r2SCAN meta-GGA run on Tl2Cd3ZnO10B2 (Pbam, No. 55), (201) face finished: specific surface energy = 0.6 J m⁻²
r²SCAN+rVV10 run on Sb5AsTe3 (P3m1, No. 156) finished: B0 = 36 GPa
r2SCAN meta-GGA run on Ti4Hf4ScN11 (P-1, No. 2) finished: net magnetization = 0.0 μ_B/atom
r2SCAN meta-GGA run on ZrZn2K2S5 (Cmcm, No. 63) finished: volume per atom = 24 Å^3/atom
r2SCAN meta-GGA run on Ta3Sr11O18 (P-3, No. 147) finished: maximum local moment m_max = 0.22 Bohr magnetons, magnetization = 0.00 T
r2SCAN meta-GGA run on TaNa3O4 (P4_122, No. 91) finished: B0 = 78 GPa
r2SCAN meta-GGA run on Zr2Y2CsN5 (R-3m, No. 166) finished: volume per atom = 15 Å^3/atom
r2SCAN meta-GGA run on HfSeS (P-3m1, No. 164) finished: net magnetization = 0.0 μ_B/atom
r²SCANh run on Mg4Fe8SiO32S7F8 (P1, No. 1) finished: r2SCANh band gap = 0.33 eV
HSE06 with spin-orbit coupling where it matters, over all directions run on BeSi4O9 (Aem2) finished: electron effective mass m* = 0.52 mₑ
HSE06 hybrid DFT run on SbO5As (Pnma, No. 62) finished: calculated direct band gap = 3.41 eV, bandgap calculated with spin–orbit coupling (SOC) = 3.39 eV
r2SCAN meta-GGA run on Al2Ca3As2P2 (C2/c, No. 15) finished: volume per atom = 23 Å^3/atom
r2SCAN meta-GGA run on Zr2CO (P6_3mc, No. 186), (10-12) face finished: specific surface energy = 2.1 J m⁻²
r2SCAN meta-GGA run on CuYF4 (I4_1/a, No. 88), (103) face (remark: perhaps lowered by a distortion) finished: specific surface energy = 0.4 J m⁻²
r2SCAN meta-GGA run on Sc16PbSi15O56 (R-3m, No. 166) finished: density = 4.54 g/cc, formation energy with respect to competing phases = 95 meV per atom, E_coh = 6.64 eV/atom
r²SCAN (on a learned potential's structures, which DFT didn't relax again where its forces were small, with any size correction from that potential's own relaxations) run on CaSnO3 (R-3), ion: Cu, by: interstitial, directions: 1 finished: interstitial Cu migration barrier along the lowest-energy path = 1.73 eV